Relaxed structures from a DFT study of Cd on In's site next to a vacancy of P in InP (F-43m)

They can include metastable forms and reference structures, such as a clean host or a free molecule. Learned potentials proposed many of the starting structures, and made any amorphous part.

A periodic cell (CdIn127P127), relaxed in HSE06:
255
Lattice="-11.8044 11.8044 11.8044 11.8044 -11.8044 11.8044 11.8044 11.8044 -11.8044" pbc="T T T"
P 13.289 10.309 -10.292
In 8.647 11.607 -8.647
P 10.363 10.302 -7.373
P 7.356 13.318 -7.356
In 8.849 8.828 -5.886
In 5.88 11.796 -5.881
P 7.38 4.426 -4.426
P 13.293 4.417 -4.412
P 4.431 7.382 -4.431
P 10.34 7.369 -4.423
P 7.383 10.328 -4.428
P 4.422 13.289 -4.423
In 2.953 5.907 -2.953
In 11.812 8.862 -2.958
In 11.807 2.947 -2.944
In 17.806 2.939 -2.856
In 5.9 2.954 -2.947
In 8.852 5.899 -2.946
In 14.773 5.895 -2.943
In 5.902 8.852 -2.948
In 2.948 11.804 -2.948
In 8.859 11.806 -2.949
In 5.909 14.761 -2.949
In 2.947 17.712 -2.947
P 1.496 1.525 -1.496
P 7.373 1.476 -1.47
P 13.286 1.472 -1.472
P 4.435 4.442 -1.476
P 10.33 4.426 -1.472
P 16.253 4.419 -1.462
P 1.487 7.4 -1.487
P 7.382 7.383 -1.474
P 13.287 7.379 -1.482
P 4.432 10.335 -1.476
P 10.333 10.328 -1.477
P 1.477 13.284 -1.477
P 7.383 13.282 -1.476
P 4.428 16.233 -1.477
P 1.473 19.187 -1.473
P 19.348 1.526 -1.322
In 5.889 0 0.003
In 17.735 0.045 -0.017
In 2.95 2.966 -0.008
In 8.849 2.952 0.003
In 14.757 2.954 0.001
In 0.021 5.918 -0.021
In 5.902 5.911 0.003
In 11.806 5.908 -0.003
In 2.956 8.861 0.003
In 8.856 8.856 0.003
In 0.001 11.807 -0.001
In 5.908 11.807 0.003
In 2.958 14.754 0
In 0.009 17.692 -0.01
In 2.951 20.652 0.024
P 7.372 -1.477 1.476
P 4.413 1.477 1.473
P 10.327 1.471 1.474
P 16.235 1.477 1.476
P 1.426 4.397 1.462
P 7.375 4.43 1.477
P 13.282 4.431 1.474
P -1.475 7.374 1.474
P 4.407 7.366 1.48
P 10.33 7.379 1.477
P 1.476 10.336 1.477
P 7.374 10.324 1.479
P -1.474 13.284 1.474
P 4.432 13.28 1.478
P 10.33 13.275 1.477
P 1.482 16.225 1.479
P -1.475 19.153 1.475
P 4.436 19.169 1.482
In -0.316 2.869 2.635
In 11.802 -2.948 2.948
In 14.754 0.002 2.946
In 5.893 2.946 2.942
In 11.803 2.952 2.943
In 17.7 2.982 2.923
In 2.91 5.874 2.939
In 14.759 5.91 2.948
In -0.007 8.856 2.944
In -2.949 11.807 2.949
In 0.024 20.617 2.926
In 5.895 -2.947 2.958
In 2.923 0.011 2.953
In 8.849 -0.004 2.953
In -2.972 5.927 2.972
In 8.85 5.905 2.953
In 5.89 8.845 2.952
In 11.804 8.855 2.954
In 2.953 11.807 2.956
In 8.852 11.8 2.956
In 0.012 14.749 2.958
In 5.91 14.753 2.955
In -2.951 17.685 2.951
In 2.961 17.696 2.96
P 1.321 1.526 4.261
P 7.374 -4.427 4.434
P 13.278 -4.421 4.422
P 4.416 -1.462 4.426
P 10.325 -1.481 4.43
P 16.232 -1.476 4.421
P 7.372 1.475 4.422
P 13.28 1.477 4.421
P -1.482 4.407 4.375
P 4.406 4.419 4.41
P 10.328 4.424 4.421
P 16.234 4.433 4.427
P -4.438 7.405 4.437
P 1.47 7.379 4.418
P 7.37 7.377 4.43
P 13.282 7.38 4.428
P -1.472 10.336 4.428
P 4.427 10.333 4.431
P 10.328 10.328 4.432
P -4.425 13.28 4.424
P 1.497 13.287 4.448
P 7.382 13.279 4.432
P -1.471 16.221 4.432
P 4.439 16.224 4.44
P -4.423 19.172 4.423
P 1.48 19.165 4.44
In 2.856 2.939 5.803
In 5.913 -5.911 5.92
In 11.802 -5.894 5.902
In 8.852 -2.959 5.915
In 14.753 -2.952 5.902
In 2.956 -2.95 5.899
In 0.017 0.045 5.874
In 5.893 0.003 5.901
In 11.802 0.002 5.897
In 8.849 2.949 5.894
In -2.923 2.982 5.908
In 14.753 2.956 5.896
In -5.904 5.915 5.904
In -0.007 5.882 5.866
In 5.885 5.894 5.891
In 11.804 5.898 5.895
In -2.949 8.866 5.909
In 2.948 8.851 5.897
In 8.847 8.857 5.909
In -5.899 11.805 5.899
In 0.008 11.807 5.906
In 5.903 11.807 5.911
In 11.801 11.804 5.915
In -2.95 14.749 5.907
In 2.989 14.747 5.939
In -5.905 17.7 5.905
In 0.011 17.687 5.91
P 4.369 1.488 7.318
P 7.395 -7.385 7.398
P 13.28 -7.362 7.37
P 4.43 -4.427 7.381
P 10.325 -4.439 7.397
P 1.467 -1.462 7.353
P 7.373 -1.472 7.377
P 13.28 -1.47 7.372
P -1.476 1.476 7.374
P 10.326 1.476 7.373
P -4.427 4.433 7.374
P 1.462 4.419 7.356
P 7.364 4.42 7.365
P 13.281 4.428 7.376
P -7.382 7.382 7.382
P -1.471 7.369 7.36
P 4.424 7.378 7.374
P 10.322 7.365 7.368
P -4.43 10.334 7.385
P 1.486 10.333 7.382
P 7.379 10.343 7.388
P 13.275 10.33 7.392
P -7.369 13.286 7.369
P -1.473 13.278 7.383
P 4.486 13.293 7.435
In 11.801 -2.943 8.849
In 2.947 0.004 8.836
In 5.865 2.943 8.815
In 11.804 2.949 8.846
In -2.949 5.91 8.85
In 2.943 5.895 8.835
In 8.844 5.892 8.844
In 0.001 8.848 8.843
In 5.905 8.855 8.848
In 11.812 -8.838 8.854
In 8.865 -5.931 8.894
In 5.907 -2.953 8.856
In 8.849 0.003 8.851
In -0.001 2.954 8.851
In 11.78 8.848 8.853
In -5.911 8.861 8.86
In -8.854 11.83 8.853
In -2.954 11.807 8.859
In 2.968 11.808 8.857
In 8.852 11.815 8.882
P 7.386 -4.425 10.335
P 4.422 -1.472 10.319
P 10.327 -1.469 10.328
P 1.472 1.472 10.323
P 7.357 1.482 10.307
P -1.474 4.431 10.326
P 4.412 4.417 10.316
P 10.325 4.421 10.322
P -4.428 7.38 10.326
P 1.482 7.379 10.322
P 7.364 7.361 10.324
P -7.392 10.33 10.333
P -1.475 10.323 10.324
P 4.452 10.342 10.337
P 10.292 10.309 10.32
P 10.343 -7.408 10.378
Cd -11.591 11.607 11.591
In 5.938 -5.922 11.811
In 2.961 -2.956 11.803
In 8.86 -2.949 11.811
In 0.005 -0.003 11.806
In 5.898 0.003 11.797
In 2.944 2.947 11.802
In 8.846 2.945 11.792
In -2.943 2.952 11.806
In -5.895 5.898 11.805
In 0.002 5.908 11.803
In 5.895 5.883 11.793
In 8.878 8.812 11.78
In -2.954 8.855 11.805
In 2.958 8.862 11.796
In -0.001 11.802 11.8
In 9.169 -8.935 12.12
P 7.373 10.302 13.245
P 7.43 -7.397 13.286
P 4.445 -4.436 13.275
P 1.48 -1.481 13.279
P 7.376 -1.468 13.276
P 4.421 1.473 13.277
P -4.421 4.424 13.281
P 1.472 4.426 13.278
P 7.372 4.417 13.275
P -1.477 7.379 13.279
P 4.423 7.369 13.268
P 1.477 10.328 13.276
In 5.895 -2.938 14.753
In 2.945 0.003 14.759
In 5.898 2.945 14.755
In -0.004 2.952 14.76
In -2.953 5.905 14.759
In 2.946 5.899 14.756
In 5.886 8.828 14.76
P 4.42 -1.471 16.234
P 1.47 1.476 16.236
P -1.477 4.43 16.233
P 4.426 4.426 16.228
In 2.944 -2.944 17.715
In -2.942 2.946 17.715
In 2.947 2.954 17.709
P -1.473 1.477 19.195

A periodic cell (CdIn127P127, charge +2), relaxed in DD-r2SCAN (10.3% exact exchange):
255
Lattice="-11.784 11.784 11.784 11.784 -11.784 11.784 11.784 11.784 -11.784" pbc="T T T"
In 11.792 8.837 -8.834
In 8.891 11.794 -8.847
P 13.259 7.362 -7.362
P 10.311 10.304 -7.358
P 7.395 13.21 -7.321
In 5.891 5.883 -5.885
In 11.777 5.896 -5.897
In 8.833 8.832 -5.885
In 5.868 11.755 -5.837
P 7.365 4.413 -4.415
P 4.425 7.351 -4.405
P 10.311 7.363 -4.417
P 7.379 10.305 -4.399
P 4.418 13.257 -4.394
P 7.363 16.201 -4.414
In 14.717 5.935 -2.989
In 5.886 2.945 -2.945
In 2.945 5.886 -2.939
In 8.829 5.895 -2.949
In 5.891 8.831 -2.937
In 11.777 8.844 -2.95
In 8.84 11.78 -2.926
In 5.894 14.732 -2.927
In 2.941 17.679 -2.926
P 1.478 1.475 -1.476
P 7.357 1.472 -1.474
P 19.17 1.505 -1.494
P 4.417 4.416 -1.469
P 10.306 4.417 -1.471
P 16.234 4.441 -1.494
P 7.365 7.361 -1.467
P 13.255 7.366 -1.471
P 4.418 10.307 -1.471
P 10.317 10.308 -1.463
P 1.469 13.256 -1.471
P 7.365 13.256 -1.466
P 4.417 16.204 -1.466
P 1.47 19.155 -1.463
In 14.38 3.267 -0.321
In 5.891 -0.001 0.005
In 2.952 2.943 0.003
In 8.818 2.948 -0.002
In 0.012 5.894 -0.004
In 5.886 5.891 0.001
In 11.734 5.937 -0.006
In 2.944 8.835 0
In 8.826 8.847 -0.001
In 5.886 11.783 0.001
In 2.944 14.725 0.001
In 8.836 14.729 0.006
In 0.009 17.664 -0.001
In 5.891 17.675 0.006
P 1.478 -1.476 1.478
P 19.179 -1.516 1.52
P -1.436 1.471 1.475
P 4.419 1.471 1.475
P 10.286 1.473 1.474
P 1.478 4.422 1.471
P 7.357 4.42 1.475
P 13.213 4.449 1.52
P -1.461 7.377 1.46
P 4.417 7.365 1.471
P 10.291 7.381 1.49
P 1.473 10.311 1.469
P 7.36 10.315 1.475
P -1.474 13.255 1.471
P 4.416 13.255 1.472
P 1.476 16.198 1.475
P 7.361 16.2 1.474
P -1.457 19.13 1.49
In 5.892 -2.949 2.947
In 2.952 -0.001 2.947
In 5.891 2.941 2.948
In 2.951 5.894 2.946
In 14.739 5.946 2.937
In 0.008 8.846 2.948
In 5.887 8.837 2.94
In -2.945 11.789 2.946
In 2.945 11.783 2.94
In 8.839 11.784 2.941
In -0.001 14.726 2.94
In 5.888 14.727 2.94
In 2.945 17.678 2.941
In 8.827 -0.013 2.959
In 11.729 2.922 2.975
In 0.026 2.957 2.959
In -2.904 5.935 2.959
In 8.817 5.895 2.95
In 11.783 8.847 2.95
In -2.944 17.656 2.95
Cd 14.44 -0.29 3.236
In 17.997 3.267 3.295
P 7.37 -4.416 4.42
P 13.259 -4.404 4.416
P 4.422 -1.473 4.419
P 10.325 -1.47 4.416
P 16.254 -1.491 4.438
P 1.478 1.468 4.423
P 7.363 1.472 4.423
P 13.238 1.525 4.438
P -1.472 4.417 4.421
P 4.416 4.414 4.416
P 10.291 4.433 4.426
P -4.422 7.366 4.421
P 1.47 7.362 4.417
P 7.355 7.371 4.422
P 13.25 7.365 4.426
P -1.476 10.308 4.417
P 4.413 10.308 4.414
P 10.308 10.314 4.422
P 1.469 13.252 4.414
P 7.368 13.259 4.414
P -1.468 16.193 4.422
P 4.421 16.206 4.413
P -4.405 19.129 4.426
P 16.155 4.449 4.463
In 11.788 -5.883 5.887
In 14.755 -2.957 5.904
In 2.944 -2.938 5.884
In 8.847 -2.941 5.887
In 0.008 -0.004 5.893
In 5.892 -0.001 5.895
In 11.772 0.026 5.904
In 2.951 2.942 5.893
In 8.829 2.945 5.899
In 14.7 2.922 5.947
In -2.902 2.953 5.942
In -5.886 5.937 5.942
In 0.005 5.896 5.898
In 5.893 5.88 5.883
In 11.777 5.887 5.899
In -2.943 8.844 5.898
In 2.941 8.837 5.883
In 8.841 8.832 5.887
In -0.001 11.78 5.883
In 5.903 11.772 5.865
In -2.958 14.731 5.883
In 2.933 14.741 5.865
P 4.402 7.346 7.349
P -1.493 13.24 7.349
P 4.417 13.255 7.328
P 7.367 -7.363 7.364
P 13.256 -7.36 7.363
P 4.432 -4.407 7.353
P 10.311 -4.418 7.364
P 1.475 -1.476 7.368
P 7.37 -1.474 7.363
P 13.259 -1.47 7.35
P -1.457 1.456 7.384
P 4.42 1.471 7.365
P 10.297 1.48 7.379
P 1.47 4.409 7.359
P 7.359 4.42 7.369
P 13.25 4.433 7.385
P -7.382 7.381 7.385
P -1.476 7.363 7.364
P 10.308 7.366 7.367
P -4.429 10.308 7.359
P 1.466 10.304 7.365
P 7.362 10.309 7.364
P -7.367 13.259 7.365
P 1.471 16.201 7.364
In 11.796 -8.834 8.837
In 8.842 -5.888 8.834
In 5.895 -2.934 8.837
In 11.788 -2.941 8.829
In 2.945 0.006 8.836
In 8.831 -0.001 8.845
In 14.717 -0.013 8.849
In 0.009 2.947 8.85
In 5.891 2.941 8.84
In 11.777 2.945 8.847
In -2.944 5.895 8.846
In 2.941 5.872 8.836
In 8.84 5.884 8.835
In -5.891 8.847 8.85
In -0.007 8.832 8.843
In 5.898 8.788 8.794
In 11.789 8.832 8.834
In -8.833 11.784 8.836
In -2.967 11.78 8.836
In 2.955 11.794 8.784
In 8.88 11.772 8.795
In -0.05 14.737 8.794
In 5.878 14.717 8.781
P 10.312 -7.363 10.309
P 7.367 -4.418 10.309
P 13.256 -4.416 10.306
P 4.421 -1.467 10.308
P 10.313 -1.474 10.306
P 1.476 1.471 10.316
P 7.361 1.472 10.315
P -1.477 4.413 10.311
P 4.417 4.412 10.31
P 10.307 4.42 10.317
P 1.466 7.345 10.297
P -4.425 7.361 10.311
P 7.363 7.36 10.313
P -7.368 10.315 10.316
P -1.493 10.305 10.297
P 4.371 10.268 10.281
P 10.312 10.309 10.313
P 1.429 13.21 10.281
In 6.213 11.435 11.463
In 8.894 -8.851 11.798
In 5.878 -5.835 11.798
In 2.933 -2.919 11.773
In 8.839 -2.934 11.78
In -0.001 0.006 11.789
In 5.888 0.006 11.787
In 11.781 -0.001 11.784
In 2.944 2.946 11.789
In 8.836 2.941 11.785
In -0.007 5.883 11.785
In 5.893 5.873 11.782
In -8.833 8.837 11.789
In -2.955 8.831 11.785
In 2.916 8.783 11.808
In 8.882 8.788 11.778
In -11.758 11.772 11.773
In -0.055 11.755 11.808
P 7.386 -7.344 13.226
P 1.454 10.293 13.205
P 4.417 -4.381 13.259
P 1.469 -1.468 13.262
P 7.368 -1.467 13.255
P -1.474 1.475 13.259
P 4.416 1.474 13.259
P 1.469 4.417 13.258
P 7.365 4.412 13.259
P 4.418 7.34 13.258
P -7.364 7.365 13.259
P -1.487 7.351 13.251
P -4.421 10.307 13.258
In 5.903 -2.919 14.743
In 2.945 0.006 14.731
In -0.003 2.947 14.732
In 5.886 2.946 14.732
In -2.953 5.886 14.731
In 2.933 5.882 14.743
In -0.012 8.827 14.704
In 5.868 8.783 14.759
P 4.413 -1.468 16.207
P 1.473 1.477 16.203
P 7.36 1.471 16.2
P -1.471 4.424 16.204
P 4.418 4.417 16.207
In 2.941 -2.937 17.677
In 0.008 -0.002 17.668
In 5.887 0.006 17.677
In 2.944 2.947 17.679
In -2.945 2.95 17.664
In -5.889 5.893 17.664
P -1.461 1.487 19.137
P 1.47 -1.47 19.152

A periodic cell (CdIn127P127), relaxed in DD-r2SCAN (10.3% exact exchange):
255
Lattice="-11.784 11.784 11.784 11.784 -11.784 11.784 11.784 11.784 -11.784" pbc="T T T"
P 13.262 10.294 -10.273
In 8.642 11.598 -8.642
P 10.344 10.288 -7.362
P 7.345 13.295 -7.346
In 8.833 8.815 -5.877
In 5.872 11.776 -5.872
P 7.366 4.419 -4.417
P 13.269 4.409 -4.403
P 4.422 7.369 -4.423
P 10.321 7.357 -4.416
P 7.37 10.311 -4.42
P 4.415 13.266 -4.416
In 11.791 8.847 -2.952
In 5.888 2.949 -2.941
In 11.785 2.941 -2.938
In 2.947 5.897 -2.947
In 8.836 5.89 -2.941
In 14.747 5.884 -2.937
In 5.891 8.837 -2.943
In 2.943 11.783 -2.943
In 8.843 11.786 -2.944
In 5.898 14.735 -2.943
In 2.941 17.682 -2.941
In 17.776 2.934 -2.849
P 1.489 1.523 -1.489
P 7.359 1.474 -1.467
P 13.262 1.469 -1.469
P 4.426 4.435 -1.472
P 10.311 4.418 -1.469
P 16.224 4.411 -1.458
P 1.483 7.387 -1.483
P 7.369 7.371 -1.471
P 13.263 7.366 -1.479
P 4.424 10.317 -1.473
P 10.314 10.31 -1.474
P 1.474 13.261 -1.474
P 7.369 13.259 -1.473
P 4.42 16.205 -1.474
P 1.469 19.155 -1.469
P 19.315 1.523 -1.317
In 5.878 0 0.004
In 17.703 0.044 -0.017
In 8.833 2.947 0.004
In 14.731 2.949 0.002
In 2.943 2.962 -0.006
In 0.02 5.906 -0.02
In 5.892 5.901 0.003
In 11.785 5.898 -0.002
In 2.949 8.846 0.004
In 8.84 8.841 0.004
In 0.001 11.787 -0.001
In 5.897 11.786 0.003
In 2.952 14.728 0.001
In 0.008 17.662 -0.008
In 2.943 20.619 0.025
P 7.359 -1.474 1.474
P 4.405 1.474 1.472
P 10.308 1.468 1.472
P 16.206 1.474 1.474
P 1.419 4.385 1.462
P 7.362 4.423 1.476
P 13.258 4.424 1.472
P -1.473 7.361 1.473
P 4.397 7.351 1.478
P 10.311 7.366 1.475
P 1.473 10.318 1.475
P 7.359 10.305 1.478
P -1.472 13.262 1.472
P 4.423 13.257 1.476
P 10.312 13.252 1.476
P 1.479 16.198 1.477
P -1.474 19.121 1.473
P 4.426 19.137 1.48
In -0.322 2.85 2.624
In 11.78 -2.943 2.944
In 2.917 0.011 2.949
In 8.832 -0.005 2.949
In 14.727 0.002 2.941
In 5.882 2.941 2.937
In 11.781 2.947 2.939
In 17.67 2.978 2.918
In 2.901 5.861 2.935
In 8.834 5.895 2.949
In 14.732 5.9 2.944
In -0.008 8.84 2.94
In 5.877 8.829 2.948
In -2.945 11.787 2.944
In -2.946 17.654 2.946
In 0.023 20.582 2.923
In 5.883 -2.942 2.953
In -2.968 5.915 2.967
In 11.783 8.839 2.95
In 2.947 11.787 2.951
In 8.835 11.779 2.951
In 0.011 14.724 2.955
In 5.898 14.728 2.951
In 2.954 17.666 2.956
P 1.317 1.523 4.253
P 7.36 -4.419 4.427
P 13.255 -4.413 4.415
P 4.408 -1.459 4.419
P 10.306 -1.479 4.424
P 16.204 -1.473 4.414
P 7.359 1.472 4.416
P 13.256 1.475 4.414
P -1.477 4.395 4.363
P 4.398 4.411 4.403
P 10.309 4.417 4.415
P 16.206 4.425 4.42
P -4.43 7.392 4.43
P 1.466 7.366 4.411
P 7.356 7.365 4.423
P 13.259 7.367 4.421
P -1.47 10.318 4.421
P 4.418 10.315 4.424
P 10.31 10.31 4.425
P -4.418 13.257 4.418
P 1.494 13.264 4.442
P 7.368 13.256 4.425
P -1.47 16.193 4.425
P 4.43 16.196 4.433
P -4.416 19.14 4.416
P 1.476 19.132 4.433
In 2.849 2.934 5.792
In 5.902 -5.901 5.91
In 11.78 -5.883 5.892
In 8.836 -2.955 5.906
In 2.95 -2.945 5.89
In 14.727 -2.947 5.892
In 0.016 0.044 5.865
In 5.883 0.003 5.892
In 11.78 0.002 5.887
In 8.833 2.944 5.885
In -2.919 2.978 5.898
In 14.727 2.951 5.886
In -5.895 5.905 5.894
In -0.008 5.869 5.853
In 5.873 5.883 5.882
In 11.783 5.889 5.886
In 2.941 8.835 5.888
In 8.831 8.842 5.9
In -2.945 8.851 5.9
In -5.891 11.785 5.891
In 0.007 11.787 5.896
In 5.892 11.787 5.901
In 11.779 11.784 5.905
In -2.947 14.724 5.897
In 2.984 14.722 5.931
In -5.895 17.67 5.895
In 0.01 17.657 5.9
P 1.464 -1.46 7.341
P 4.359 1.486 7.305
P 1.458 4.411 7.344
P -1.469 7.354 7.346
P 7.381 -7.373 7.386
P 13.256 -7.349 7.358
P 4.421 -4.419 7.369
P 10.305 -4.433 7.387
P 7.36 -1.469 7.366
P 13.256 -1.467 7.36
P -1.474 1.474 7.361
P 10.307 1.473 7.361
P -4.42 4.425 7.362
P 7.351 4.413 7.354
P 13.258 4.421 7.364
P -7.37 7.369 7.37
P 4.415 7.365 7.362
P 10.304 7.353 7.358
P -4.423 10.315 7.373
P 1.482 10.315 7.37
P 7.364 10.325 7.376
P 13.251 10.313 7.381
P -7.359 13.262 7.358
P -1.472 13.255 7.371
P 4.479 13.27 7.425
In 11.789 -8.822 8.84
In 5.896 -2.949 8.842
In 11.78 -2.938 8.834
In 2.942 0.003 8.822
In 8.833 0.003 8.837
In -0.002 2.949 8.837
In 5.853 2.938 8.8
In 11.783 2.944 8.832
In -2.945 5.9 8.835
In 2.937 5.884 8.821
In 8.828 5.882 8.829
In -5.903 8.846 8.846
In 0 8.832 8.827
In 5.894 8.839 8.833
In 11.758 8.835 8.841
In -8.842 11.811 8.842
In -2.95 11.787 8.845
In 2.962 11.787 8.842
In 8.849 -5.923 8.882
In 8.835 11.795 8.867
P 7.373 -4.418 10.318
P 4.414 -1.469 10.302
P 10.308 -1.466 10.311
P 1.469 1.469 10.306
P 7.342 1.48 10.289
P -1.473 4.424 10.309
P 4.403 4.409 10.299
P 10.306 4.414 10.305
P 7.35 7.348 10.307
P -4.422 7.367 10.309
P 1.478 7.366 10.305
P -7.381 10.313 10.317
P -1.473 10.304 10.306
P 4.443 10.324 10.32
P 10.273 10.294 10.306
P 10.321 -7.399 10.365
Cd -11.576 11.592 11.576
In 5.93 -5.915 11.792
In 2.957 -2.952 11.783
In 8.844 -2.944 11.792
In 0.004 -0.003 11.786
In 5.887 0.003 11.777
In -2.939 2.947 11.786
In 2.938 2.941 11.782
In 8.829 2.94 11.772
In -5.887 5.889 11.785
In 0.002 5.898 11.783
In 5.883 5.873 11.773
In -2.951 8.839 11.785
In 2.952 8.847 11.776
In 8.861 8.798 11.761
In -0.003 11.781 11.78
In 9.16 -8.934 12.106
P 4.416 7.357 13.246
P 7.362 10.288 13.223
P 7.421 -7.389 13.261
P 4.438 -4.43 13.252
P 1.478 -1.48 13.257
P 7.362 -1.466 13.254
P 4.412 1.471 13.256
P -4.415 4.417 13.258
P 1.469 4.418 13.256
P 7.358 4.409 13.253
P -1.476 7.366 13.257
P 1.473 10.311 13.254
In 5.884 -2.933 14.728
In 2.939 0.003 14.734
In -0.005 2.947 14.735
In 5.886 2.94 14.73
In -2.949 5.895 14.734
In 2.941 5.89 14.732
In 5.877 8.815 14.735
P 4.411 -1.469 16.207
P 1.466 1.474 16.209
P -1.476 4.423 16.206
P 4.417 4.419 16.201
In 2.937 -2.938 17.687
In -2.938 2.941 17.685
In 2.941 2.949 17.68
P -1.472 1.474 19.163
